r²SCAN gives HfIr3 on Ge(110) an interface energy of 0.12 J m-2. r²SCAN predicts that the TiH₂/GaN(0001) metal-semiconductor junction has an interface energy of -0.78 J m-2. r²SCAN gives the Nb/CdS(0001) metal-semiconductor junction an interface energy of -0.59 J m-2. r²SCAN predicts that the Be/AlN(0001) metal-semiconductor junction has an interface energy of 1.80 J m-2. r²SCAN gives Ti5Sn3 on InGaP2(001) an interface energy of -0.66 J m-2. r²SCAN gives ReO3 on Si(001) an interface energy of -3.36 J m-2. r²SCAN predicts that the Cu₃Se₂/AlGaAs₂(001) metal-semiconductor junction has an interface energy of 0.22 J m-2. r²SCAN predicts that the SrGe/6H-SiC(0001̄) metal-semiconductor junction has an interface energy of 1.70 J m-2. r²SCAN predicts that the RhSn/6H-SiC(0001̄) metal-semiconductor junction has an interface energy of 1.29 J m-2. r²SCAN predicts that the ZrB₂/diamond(111) metal-semiconductor junction has an interface energy of 3.63 J m-2. r²SCAN predicts that the Cr₃Si/GaN(0001̄) metal-semiconductor junction has an interface energy of 2.76 J m-2. r²SCAN gives Hf2Au on N-terminated diamond(110) an interface energy of 3.59 J m-2. r²SCAN predicts that the TiIr₃/InP(110) metal-semiconductor junction has an interface energy of 0.81 J m-2. r²SCAN predicts that the Zr₃Cu₄Si₂/6H-SiC(0001) metal-semiconductor junction has an interface energy of 1.06 J m-2. r²SCAN predicts that the Mo₅Si₃/GaN(101̄0) metal-semiconductor junction has an interface energy of 2.16 J m-2. r²SCAN gives Ni5Ga3 on GaN(0001) an interface energy of 1.66 J m-2. r²SCAN gives IrGa on c-BN(110) an interface energy of 3.47 J m-2. r²SCAN predicts that the α-FeSi₂/Si(111) metal-semiconductor junction, with Cl segregated at the interface has an interface energy of 1.12 J m-2. r²SCAN predicts that the CoSi/Si(110) metal-semiconductor junction, with Cl segregated at the interface has an interface energy of 1.27 J m-2. r²SCAN gives the WIr₃/BAs(001) metal-semiconductor junction an interface energy of 1.69 J m-2. r²SCAN gives the Ta₂C/InAlAs₂(001) metal-semiconductor junction an interface energy of 1.39 J m-2. r²SCAN gives the IrSn₂/3C-SiC(110) metal-semiconductor junction an interface energy of 2.23 J m-2. r²SCAN predicts that YGa on 3C-SiC(110) has an interface energy of 1.55 J m-2. r²SCAN predicts that the CuZn/ZnO(0001) metal-semiconductor junction has an interface energy of 1.11 J m-2. r²SCAN gives the ScGa₂/InP(110) metal-semiconductor junction an interface energy of 0.40 J m-2. r²SCAN predicts that YIr2 on O-terminated diamond(001) has an interface energy of -2.90 J m-2. r²SCAN gives the Cu₂As/Ga₂AsSb(001) metal-semiconductor junction an interface energy of 0.58 J m-2. r²SCAN predicts that the PdSi/Si(100) metal-semiconductor junction, with H segregated at the interface has an interface energy of 1.05 J m-2. r²SCAN gives Zr2Ni on BP(110) an interface energy of 0.05 J m-2. r²SCAN predicts that the Pt/AlGaSb₂(001) metal-semiconductor junction has an interface energy of -2.27 J m-2. r²SCAN predicts that the TiNi₂Ga/InAlP₂(001) metal-semiconductor junction has an interface energy of 0.22 J m-2. r²SCAN predicts that Er5Si3 on Si(001), with segregated Pd has an interface energy of 0.26 J m-2.